r2SCAN run on Tl2GeF4 (Fmm2) finished: ΔE_f = -2.0 eV per atom
r2SCAN+rVV10 shifted to the HSE06 gap run on K2InPuCl6 (P21/c) finished: refractive index at 589 nm approximately along c* = 1.74, index of refraction at 589 nm along a principal axis tilted 6° from a = 1.76, index of refraction along b at a wavelength of 589 nm = 1.76